DFT results

crystal  space group  case  theory  Q_Bader(Br), q = +3 [e]  Q_Bader(Br), q = +2 [e]  Q_Bader(Br), q = +1 [e]
alpha-Al2O3  R-3c  substitutional Br impurity at the O site  r²SCAN  0.02  -0.62  -0.90